compound & symmetry & system & functional & remark & result \\
\hline
ZrNbBSi (112̄0) & R3m, No. 160 & 6.8 Å film & PBE & - & electronic density of states near the Fermi level (within about 0.2 eV) 0.773 states/eV per atom \\
Al₂B₃N₅ & Cm, No. 8 & neutral aluminum vacancy (site 2 of 2), 30-atom cell & LDA & - & total spin moment m_s of the cell 1.079 Bohr magnetons; largest local spin magnetic moment μ_spin 0.434 Bohr magnetons \\
MgSn₃Zn₂O₆ & Pm, No. 6 & neutral oxygen vacancy (next to 3 Sn and 1 Zn), 24-atom cell & vdW-DF-C09 & - & computed HOMO-LUMO gap 0.000 eV \\
HfPtS2Se2 & Pm & neutral S-on-Se antisite (next to 1 Hf and 2 Pt), 24-atom cell & rev-vdW-DF2 & - & mean radial displacement of the defect's first coordination shell (positive outward) -0.011 Å; maximum host-atom displacement Δr_max 0.032 Å \\
HfRu & - & (110)-oriented film, about 11 Å thick, with Ga for the outermost Hf & PBEsol & - & computed band gap 0.00 eV \\
yttrium orthochromite (001) & Pnma, No. 62 & 7.8 Å film & PBEsol & not the ground state & E_vac − E_CBM 3.55 eV \\
CrB4 & Immm & (110) surface, 7.3 Å film & PBEsol & doubtful & electronic density of states near the Fermi level (within about 0.2 eV) 0.387 states/eV per atom \\
stannic sulfide & Fdd2, No. 43 & - & PBE & - & volume per atom 30.6 Å³ per atom \\
GaYO₃ & R3̄c, No. 167 & - & r2SCAN & - & computed band gap 4.94 eV \\
Al5P4As & I-4 & - & PET-OMAD-S+D3(BJ) (machine-learned potential) & - & volume per atom 20.4 Å³ per atom \\
MoP & P63/mmc & (10-10) surface, 8.3 Å film & PBE & doubtful: it includes the strain energy of another functional's geometry & surface formation energy 1.46 J/m^2 \\
HfZrTiN3 & Imm2 & (010) surface, 6.7 Å film & PET-MAD-S 1.6 (machine-learned potential) & - & surface formation energy 1.42 J/m^2 \\
Cd₅ZnO₆ & P3̄m1, No. 164 & neutral cadmium vacancy (site 1 of 3), 36-atom cell, from the pure elements & r2SCAN & - & defect formation energy 4.63 eV \\
ZrTe2 & P-3m1 & sheet, 1 layer & LDA & - & electronic density of states near the Fermi level (within about 0.2 eV) 0.342 states/eV per atom \\
Sb₂Se₂Te & R3̄m, No. 166 & nanosheet, 1 layer & HSE06 & - & computed lowest direct bandgap 1.337 eV \\
Zr3C2 & R-3c & (0001) surface, 10.7 Å film & PBEsol & - & workfunction 4.38 eV \\
platinum digermanide (010) & Pnnm, No. 58 & 12.4 Å film & PBEsol & - & electronic density of states near the Fermi level (within about 0.2 eV) 0.429 states/eV per atom \\
InAlO₃ & R3c, No. 161 & - & LAK & - & m_h* (harmonic average over directions) 2.931 m0 \\
Ga₄P₂AsSb (010) & Cm, No. 8 & 6.0 Å film & LDA & - & E_vac − E_CBM 5.06 eV \\
BaNCSCl & P2₁/m, No. 11 & neutral antisite carbon on the nitrogen sublattice, 30-atom cell & PBEsol & - & total spin moment m_s of the cell 1 Bohr magnetons; largest local spin magnetic moment μ_spin 0.198 Bohr magnetons \\
Mg3SSe2 & P3m1 & (11-20) surface, 4.2 Å film & PET-OMAD-S (machine-learned potential) & - & surface formation energy 0.43 J/m^2 \\
cubic SrTiO3 & Pm-3m & neutral O vacancy, 40-atom cell, from the pure elements & PBE & - & defect formation energy 5.19 eV \\
TiMoCo (010) & Ima2, No. 46 & 5.8 Å film & PET-OMAD-S (machine-learned potential) & - & surface formation energy 2.72 J/m^2 \\
L10 AgPd & - & - & PBEsol & - & product of resistivity and electron mean free path along the c direction 11.67 10⁻¹⁶ Ω m²; alloy formation energy referenced to the Fm3̄m phases of silver and palladium -32.43 meV/atom \\
Sc2AlN3 & Cmc21 & - & PBEsol & - & volume per atom 12.1 Å³ per atom \\
HfTi₂VO₈ & P1̄, No. 2 & - & r2SCAN & doubtful: it includes the strain energy of another functional's geometry & formation energy -3.26 eV per atom \\
WSSe & - & neutral selenium vacancy in a sheet, under -1% of biaxial strain in its plane, 36-atom cell & PBE & - & computed widest band gap in the vicinity of the Fermi level 1.256 eV; computed HOMO-LUMO gap 1.256 eV \\
TaNbO₅ & P2/m, No. 10 & tungsten at the niobium position, 1 in 4 & PBEsol & doubtful & unit-cell edge length c 6.777 Å \\
Cd2SSe & R3m & - & AM05 & - & formation energy -0.58 eV per atom \\
NiAsP (010) & Pca2₁, No. 29 & 16.7 Å film & r2SCAN & doubtful & electronic density of states near the Fermi level (within about 0.2 eV) 0.123 states/eV per atom \\
Ga2AlN3 & P63mc & - & PBE & - & unit cell dimension a 3.188 Å; unit-cell edge length c 15.53 Å \\
ordered InTe₀.₅Se₀.₅ & R3m, No. 160 & nanosheet, 2 layers & r2SCAN+rVV10 & - & VBM depth below vacuum 5.44 eV \\